Simulation summary

DFT-r2SCAN predicts that a configurationally random alloy of Ta0.25Mn0.75B2 (P6/mmm) has a ΔH_mix of 28.2 meV atom⁻¹, a regular-solution interaction parameter of 0.452 eV per shared site, a mass density of 7.12 g/cm^3 and a volume expansion relative to Vegard's rule of 2.8 %. r2SCAN+rVV10 predicts that a random alloy of Pb0.733Ag0.267Te (Fm-3m) has a ΔH_mix of 55.4 meV atom⁻¹, a regular-solution interaction parameter of 0.567 eV per shared site, a mass density of 8.16 g/cm^3 and a volume expansion relative to Vegard's rule of 0.2 %. DFT-r2SCAN predicts that a configurationally random alloy of Ti0.875Hf0.125O2 (Pbca) has a ΔH_mix of 9.2 meV atom⁻¹, a regular-solution interaction parameter of 0.253 eV per shared site, a mass density of 4.84 g/cm^3 and a volume expansion relative to Vegard's rule of 0.1 %. r2SCAN+rVV10 gives a random alloy of Cd0.375Zn0.625S (P63mc) a ΔH_mix of 15.3 meV atom⁻¹, a regular-solution interaction parameter of 0.131 eV per shared site, a mass density of 4.48 g/cm^3 and a volume expansion relative to Vegard's rule of -0.2 %. DFT-r2SCAN gives a configurationally random alloy of Ge0.119Ti0.881O2 (P4_2/mnm) a ΔH_mix of 8.4 meV atom⁻¹, a regular-solution interaction parameter of 0.240 eV per shared site, a mass density of 4.45 g/cm^3 and a volume expansion relative to Vegard's rule of 0.3 %. r2SCAN+rVV10 gives a configurationally random alloy of Bi1.5Ir0.5Te3 (R-3m) a ΔH_mix of 24.4 meV atom⁻¹, a regular-solution interaction parameter of 0.325 eV per shared site, a net spin magnetization of 0.00 Bohr magnetons per atom, a mass density of 8.14 g/cm^3 and a volume expansion relative to Vegard's rule of 2.0 %. DFT-r2SCAN gives a configurationally random alloy of SrGaAl3O7 (C2/c) a ΔH_mix of 2.4 meV atom⁻¹, a regular-solution interaction parameter of 0.038 eV per shared site, a mass density of 3.63 g/cm^3 and a volume expansion relative to Vegard's rule of 0.0 %. DFT-r2SCAN predicts that a random alloy of Ti5Ge0.75Ga2.25 (P63/mcm) has a ΔH_mix of -7.6 meV atom⁻¹, a regular-solution interaction parameter of -0.108 eV per shared site, a net spin magnetization of 0.14 Bohr magnetons per atom, a mass density of 5.73 g/cm^3 and a volume expansion relative to Vegard's rule of -0.1 %.